| Compound | Symmetry | Theory | Average electron effective mass [mₑ] |
|---|---|---|---|
| monoclinic ordered Ge0.25Si0.75O2 | No. 10 | PBEsol | 0.48 |